First-principles data

Crystal	Space group	Case	Theory	Result
monoclinic hafnium oxide	P2₁/c	Nb_Hf-Lu_Hf associate, charge -1, spin 1/2, about C1 symmetry, nucleus: O with 1 Hf at 2.01 Å, 1 Nb at 2.02 Å and 1 Lu at 2.25 Å, 2.02 Å from the atom with the most spin	DD-PBE0 on HSE06 geometries	¹⁷O isotropic hyperfine coupling constant 3.20 MHz; uniaxial hyperfine constant b of the oxygen-17 nucleus (A∥ = a + 2b) -4.87 MHz; eQV_zz/h at the ¹⁷O nucleus -1.82 MHz; Voronoi spin population of the atom 0.040 electrons
alpha-alumina	-	Cr_Al, charge -1, spin 2, about C1 symmetry, nucleus: O with 3 Al at 1.79 to 1.91 Å and 1 Cr at 2.04 Å, 2.04 Å from the atom with the most spin	HSE06	¹⁷O isotropic hyperfine coupling constant -7.78 MHz; uniaxial hyperfine constant b of the oxygen-17 nucleus (A∥ = a + 2b) -0.94 MHz; eQV_zz/h at the ¹⁷O nucleus 2.37 MHz; quadrupole asymmetry parameter 0.74; Voronoi spin population of the atom 0.071 electrons; l = 0 projected spin population in the atom's PAW sphere 0.003 electrons